Simulation summary

| compound | symmetry | case | theory | remark | result |
|---|---|---|---|---|---|
| Zr5VRu4 | P4/mmm | - | r²SCAN | not the ground state; doubtful | electronic density of states near the Fermi level (within about 0.2 eV) 0.618 states/eV per atom |
| CsAcS2 | R-3m | (11-20) surface plane, 8.9 Å slab | r2SCAN+rVV10 | - | conduction band minimum below the vacuum level 1.45 eV |
| vacancy-ordered double perovskite K2TiCl6 | Fm-3m | (111) surface, 22.5 Å film | TM | - | ionization potential (IP) 6.80 eV |
| PbSn2Te3 | Immm | neutral Te vacancy (site 1 of 2), 30-atom cell, from the pure elements | PBEsol | doubtful | defect formation energy 1.79 eV |
| Ni3Co4Al | P4/mmm | - | PBEsol | - | net magnetic moment μ 0.95 Bohr magnetons per atom |
| MgCoCrS4 | Imma | - | HSE06 | - | theoretical largest energy gap near the Fermi level 1.860 eV; theoretical HOMO-LUMO gap 1.860 eV; maximum atom-resolved spin moment 2.938 Bohr magnetons |
| NiSnSb | Pmn21 | (100) surface, 10.3 Å film | r2SCAN+rVV10 | - | surface formation energy 1.18 J m-2 |
| ordered HgSe0.2Te0.8 | I-4 | Ga at the Hg position (next to 4 Te), substituted fraction x = 1/15 | PET-OMat-S (machine-learned potential) | - | ΔE_sub -0.40 eV |